DFT results

[DFT-r2SCAN] SiO2/Si(111), Si dangling bond (backed by three Si, a centre of the Pb family) near the interface, 0.8 angstroms inside the silicon from interface 2 (remark: one site in one model; one charge is only metastable; the same calculation in HSE06 failed its lab check): (+1/0) charge transition level above the Si VBM = -0.15 eV